Calculated properties

Calculations on one Ar atom on free-standing monolayer h-BN with a triangular nine-atom hole (six B and three N) whose 9 rim atoms each carry one H (at the transition state for passing through) with HSE06-D3(BJ) on r²SCAN+rVV10 geometries yield a calculated gap between the filled and empty levels at Γ (in a periodic sheet of 96 atoms) of 5.43 eV.